DFT results

Task: estimate the r2SCAN+rVV10 result for Pb2Cd2Ba [I4/mmm, #139].
Answer: formation energy -0.42 eV/atom

Q: What does r2SCAN meta-GGA give for Au3SrGe [P4/nmm, #129]?
A: The formation energy is -0.56 eV/atom.

Q: What does r2SCAN+rVV10 give for Zn3B7O13Cl [R3c]?
A: The formation energy is -2.40 eV/atom.

Task: estimate the r2SCAN+rVV10 result for Mn4Ca2As3P [P4mm, #99].
Answer: formation energy -0.85 eV/atom

Q: What does HSE06+D3 give for LuBr3 [P63/mmc, #194]?
A: The formation energy is -1.91 eV/atom.

Q: What does r2SCAN meta-GGA give for Rh2NaAs2 [I4/mmm, #139]?
A: The formation energy is -0.62 eV/atom.

Task: estimate the r2SCAN+rVV10 result for AuPb2I7 [P-1, #2].
Answer: formation energy -0.46 eV/atom

Task: estimate the r2SCAN+rVV10 result for WRbO2F2 [P4/mmm, #123].
Answer: formation energy -2.70 eV/atom